Computed values

| compound | system | functional | remark | log10 k_fwd (k_fwd in s⁻¹, adsorbed reactant) at 250 °C |
|---|---|---|---|---|
| amorphous SiO2 with 4.1 OH per nm² | reaction [C5H13O2Si]* + Ru(chd)(CO)3 → [C5H13O2Si]Ru(chd)(CO)2* + CO (Ru(chd)(CO)3 = tricarbonyl(1,3-cyclohexadiene)ruthenium) at a full inhibitor layer of trimethoxy(propyl)silane (bound by Si(nPr)(OMe)3 + H* → SiC5H13O2* + CH4O; 2.8 per nm²), less one molecule per cell,, 1.45 nm² cell, gas at 10 Pa | transition-state theory on rev-vdW-DF2//r2SCAN+rVV10 | not checked against measurements; an unconfirmed saddle; one patch of a glass that a learned potential made; the slab has a lower form; with estimated vibrations | -5.5 |